formula  space group  system  functional  remark  result
VCaRbI5Cl  P1  -  PBEsol  -  net magnetization 0.22 Bohr magnetons per atom
IrTi2Zr  Ama2  -  vdW-DF3-opt2  -  density of states within about 0.4 eV of the Fermi energy 1.349 states/eV per atom
BaNiSb  P213  (001) surface, 13.6 Å film  HSE06  doubtful: it includes the strain energy of another functional's geometry  surface energy γ 0.58 J m-2
Zr3MoC2N2  P1  neutral C vacancy (next to 1 Mo and 5 Zr), 32-atom cell  r²SCAN  -  density of states within about 0.4 eV of the Fermi energy 0.352 states/eV per atom
Pd5Nb4  I4/mmm  neutral Pd vacancy (VPd) (next to 6 Nb and 6 Pd), 27-atom cell  HSE06  -  density of states within about 0.4 eV of the Fermi energy 0.573 states/eV per atom
Ca6LiNa2N3Te3  C2/m  -  PET-OMAD-S+D3(BJ) (machine-learned potential)  -  cell volume per atom 19.9 Å³ per atom
Mo6Ta5Zr  C2/m  neutral Mo vacancy (VMo) (14-fold site), 24-atom cell, from the pure elements  optB88-vdW  doubtful: it includes the strain energy of another functional's geometry  formation energy 2.64 eV
SnAu2SrS4  I222  -  PET-MAD-S 1.6 (machine-learned potential)  -  θ_D from the mean sound velocity 114.1 K